First-principles data

With r2SCAN+D3(BJ), we obtain for rhombohedral TaWS$_{4}$ in R3m a density of states within about 0.4 eV of the Fermi level of 0.331 states/eV per atom. With HSE06 hybrid DFT, we obtain for a (10$\bar{1}$0)-oriented surface of hexagonal MnAl$_{6}$Si$_{2}$ in P$\bar{6}$2m (thickness t = 17.7 Å) a theoretical band gap of 0.00 eV. Calculations on neutral Va$_{\mathrm{Rh}}$ in tetragonal FeRhNi$_{2}$ in I4/mmm (36-atom host supercell, chemical potentials taken from the elemental phases) with GGA-PBEsol yield a formation energy of 1.64 eV. With GGA-PBEsol, we obtain for a neutral In vacancy (site 6 of 6) in In3N2P in P3m1 (36-atom cell) a density of states within about 0.4 eV of the Fermi level of 0.323 states/eV per atom. Calculations on N$_{\mathrm{O}}$ (site 5 of 8) in monoclinic Hf$_{2}$SnGeO$_{8}$ in Pm (substituted fraction x = 1/16) with r2SCAN meta-GGA yield a substitution energy of 5.38 eV. With DFT-LDA, we obtain for hexagonal TiPdIn in P$\bar{6}$2m a density of states within about 0.4 eV of the Fermi level of 0.734 states/eV per atom. With r2SCAN meta-GGA, we obtain for orthorhombic Co$_{3}$Ag in Pmmn a bulk modulus of 132 GPa. Calculations on Pb substituting for As (next to 3 Hf and 3 Ta) in HfTa3C2As2 in P3m1 (1 in 8) with HSE06 hybrid DFT yield a substitution energy of 2.84 eV.